DFT results

compound  symmetry  functional  result
Ba4Au3Sn  Pmm2  r²SCAN  bare intraband plasma frequency ħω_p 2.61 eV; lowest principal unscreened plasma frequency 1.47 eV; energy of the lowest plasmon mode 7.25 eV; localized surface plasmon resonance quality factor −ε1/ε2 at 633 nm 0.24; αs (opaque sample) 51 %; daylight transmittance of a 10 nm film 46 %
Sc4RhPd2Zn  R-3m  r²SCAN  bare intraband plasma frequency ħω_p 4.87 eV; lowest principal unscreened plasma frequency 4.80 eV; energy of the lowest plasmon mode 12.11 eV; localized surface plasmon resonance quality factor −ε1/ε2 at 633 nm 0.45; αs (opaque sample) 40 %; daylight transmittance of a 10 nm film 48 %
HfBi  Pmmn, orthorhombic  r2SCAN+rVV10  bare intraband plasma frequency ħω_p 4.65 eV; lowest principal unscreened plasma frequency 2.15 eV; energy of the lowest plasmon mode 16.69 eV; αs (opaque sample) 50 %; daylight transmittance of a 10 nm film 27 %; hyperbolic bandwidth 0.77 eV
NbMo4Ir5  P4/mmm, tetragonal  r²SCAN  bare intraband plasma frequency ħω_p 7.26 eV; lowest principal unscreened plasma frequency 5.95 eV; αs (opaque sample) 34 %; daylight transmittance of a 10 nm film 11 %; hyperbolic bandwidth 0.00 eV; average imaginary part of the interband relative permittivity (800–2500 nm) 32
HfNbRu2  P4/mmm  r²SCAN  bare intraband plasma frequency ħω_p 4.55 eV; lowest principal unscreened plasma frequency 4.13 eV; energy of the lowest plasmon mode 14.82 eV; αs (opaque sample) 43 %; daylight transmittance of a 10 nm film 16 %; hyperbolic bandwidth 0.00 eV
ScNi5P2  Immm  r²SCAN  bare intraband plasma frequency ħω_p 3.22 eV; lowest principal unscreened plasma frequency 2.94 eV; energy of the lowest plasmon mode 19.71 eV; localized surface plasmon resonance quality factor −ε1/ε2 at 633 nm 0.22; αs (opaque sample) 44 %; daylight transmittance of a 10 nm film 31 %
La2RhPd3Al4  P-4m2  r²SCAN  bare intraband plasma frequency ħω_p 4.00 eV; lowest principal unscreened plasma frequency 2.69 eV; energy of the lowest plasmon mode 12.81 eV; localized surface plasmon resonance quality factor −ε1/ε2 at 633 nm 0.40; αs (opaque sample) 36 %; daylight transmittance of a 10 nm film 33 %
TiIrGe  Pnma, orthorhombic  r²SCAN  bare intraband plasma frequency ħω_p 2.59 eV; lowest principal unscreened plasma frequency 2.26 eV; energy of the lowest plasmon mode 21.26 eV; αs (opaque sample) 47 %; daylight transmittance of a 10 nm film 21 %; hyperbolic bandwidth 0.00 eV
Hf3IrC  Cmcm  r²SCAN  bare intraband plasma frequency ħω_p 2.72 eV; lowest principal unscreened plasma frequency 1.93 eV; energy of the lowest plasmon mode 16.11 eV; localized surface plasmon resonance quality factor −ε1/ε2 at 633 nm 0.01; αs (opaque sample) 45 %; daylight transmittance of a 10 nm film 27 %
Y2ScTe  Amm2, orthorhombic  r2SCAN+rVV10  bare intraband plasma frequency ħω_p 1.92 eV; lowest principal unscreened plasma frequency 1.10 eV; energy of the lowest plasmon mode 2.58 eV; width of the transparent region above the plasmon frequency 0.00 eV; localized surface plasmon resonance quality factor −ε1/ε2 at 633 nm 0.16; αs (opaque sample) 47 %
Ca2TaIr3  P63/mmc, hexagonal  r²SCAN  bare intraband plasma frequency ħω_p 4.04 eV; lowest principal unscreened plasma frequency 3.56 eV; energy of the lowest plasmon mode 13.53 eV; αs (opaque sample) 43 %; daylight transmittance of a 10 nm film 23 %; hyperbolic bandwidth 0.00 eV
Y2IrGe2  P4/mbm, tetragonal  r²SCAN  bare intraband plasma frequency ħω_p 3.19 eV; lowest principal unscreened plasma frequency 3.11 eV; energy of the lowest plasmon mode 16.52 eV; αs (opaque sample) 55 %; daylight transmittance of a 10 nm film 30 %; hyperbolic bandwidth 0.00 eV